Simulation summary

titanium nickel germanide (Ti4Ni4Ge7) in I4/mmm, No. 139; r²SCAN+DMFT at 600 K with a fixed double counting, paramagnetic; calculated paramagnetic-phase band gap from dynamical mean-field theory 0.0 eV; correlation-induced mass enhancement calculated with DMFT 1.18; DMFT electronic specific heat coefficient per formula unit 23.2 mJ/(mol K²); largest unscreened (instantaneous) local moment along one axis within DMFT 1.60 Bohr magnetons; largest long-time local moment (z component, paramagnetic DMFT) 0.14 Bohr magnetons
titanium niobium carbide (Ti3NbC4) in R-3m, No. 166, double counting: fixed, bands: r2scan, kelvin: 600; r²SCAN+DMFT at 600 K with a fixed double counting, paramagnetic; calculated paramagnetic-phase band gap from dynamical mean-field theory 0.0 eV; correlation-induced mass enhancement calculated with DMFT 1.05; DMFT electronic specific heat coefficient per formula unit 4.6 mJ/(mol K²); largest long-time local moment (z component, paramagnetic DMFT) 0.04 Bohr magnetons; largest unscreened (instantaneous) local moment along one axis within DMFT 1.63 Bohr magnetons